Calculated properties

With r²SCAN on HSE06 geometries, we obtain for Mo on Hf's site in monoclinic HfO2 (P21/c) (charge 0, spin 1, about C1 symmetry, nucleus: O with 3 Hf at 2.16 to 2.24 Å and 1 Mo at 2.19 Å, 2.19 Å from the atom with the most spin) a ¹⁷O nuclear quadrupole coupling e²Qq/h of -1.73 MHz and an atomic spin population (Voronoi partitioning) of 0.022 electrons.

With r²SCAN on HSE06 geometries, we obtain for an Agᵢ center in α-quartz silica (P3₂21, no. 154) (charge 0, spin 1/2, about C2 symmetry, nucleus: O with 2 Si at 1.62 Å, 4.57 Å from the atom with the most spin, mean of 2 alike) (remark: this charge is never the stable one) a ¹⁷O nuclear quadrupole coupling e²Qq/h of -4.57 MHz and an atomic spin population (Voronoi partitioning) of 0.007 electrons.

Calculations on a N_O center in theta-alumina (C2/m, no. 12) (charge 0, spin 1/2, on the O site with 3 Al at a mean 1.79 Å, about Cs symmetry, nucleus: O with 3 Al at 1.75 to 1.87 Å, 2.85 Å from the atom with the most spin, mean of 2 alike) with r²SCAN on HSE06 geometries yield a ¹⁷O nuclear quadrupole coupling e²Qq/h of 2.78 MHz and an atomic spin population (Voronoi partitioning) of 0.012 electrons.

With r²SCAN on HSE06 geometries, we obtain for Au on Zn's site in wurtzite ZnO (P63mc) (charge +2, spin 1/2, about Cs symmetry, nucleus: O with 1 Au at 2.02 Å and 3 Zn at 2.02 to 2.05 Å, 2.79 Å from the atom with the most spin) a ¹⁷O nuclear quadrupole coupling e²Qq/h of -6.19 MHz and an atomic spin population (Voronoi partitioning) of 0.014 electrons.

With r²SCAN on HSE06 geometries, we obtain for the Vac_Zn–Al_Zn complex in InGaZnO₄ (IGZO) (P2/m, no. 10) (Ga and Zn ordered in rows, charge 0, spin 1/2, about C1 symmetry, nucleus: O with 2 Ga at 1.87 to 2.17 Å and 2 Zn at 2.04 Å, 2.49 Å from the atom with the most spin) (remark: this charge is never the stable one) a ¹⁷O nuclear quadrupole coupling e²Qq/h of -3.08 MHz and an atomic spin population (Voronoi partitioning) of 0.112 electrons.

Calculations on a Vac_Zr center in baddeleyite (zirconia) (charge -3, spin 1/2, about C1 symmetry, nucleus: O with 4 Zr at 2.18 to 2.30 Å and 1 O at 2.20 Å, 2.2 Å from the atom with the most spin) with r²SCAN on HSE06 geometries (remark: this charge is never the stable one) yield a ¹⁷O nuclear quadrupole coupling e²Qq/h of -3.19 MHz and an atomic spin population (Voronoi partitioning) of 0.214 electrons.